Calculations on Mn₂S₅Sb₂ (No. 12) with derived from Berry phases for the Born charges (r2SCAN+rVV10) yield a ⟨Z*⟩(Sb) of 5.97 e.
Calculations on Mn₄S₇Sb₂ (No. 2) with derived from Berry phases for the Born charges (r2SCAN+rVV10) yield a ⟨Z*⟩(Sb) of 5.41 e.